DFT results

When the (11-20) surface of NiCo2Ge2 (P-6m2) (7.7 Å film) is calculated with PBEsol+DMFT (remark: not the ground state), the computed bandgap energy is 0.00 eV.
When a thin film exposing the (10-10) face of Be3N2 (approx. thickness 7 Å, Zn instead of the outermost Be) is calculated with HISS, the computed bandgap energy is 3.05 eV.
We ran HSE06 on the (101) HfPd4Zn5 surface (P4/mmm) (9.1 Å thick layer) and found that its computed bandgap energy is 0.00 eV.
We ran HSE06 on CaLa2Pd2 (P4/mbm) and found that its computed bandgap energy is 0.00 eV.